First-principles data

With HSE06 hybrid DFT, we obtain for the Mg–B complex ($\mathrm{Mg_{Si}}$–$\mathrm{B_{C}}$) in 4H-SiC (lowest-energy structure taken separately for each charge) (remark: the pair may not be bound; not checked against measurements) a lowest principal value of the elastic dipole tensor for q = -3, E$_F$ = E$_{VBM}$ (positive = expansive) of 17.7 eV, a middle eigenvalue of the elastic dipole tensor, charge state -3, E$_F$ at the valence band maximum (positive for lattice expansion) of 17.7 eV and a largest principal value of the elastic dipole tensor in charge state -3 with the Fermi level at the VBM (positive for lattice expansion) of 22.4 eV.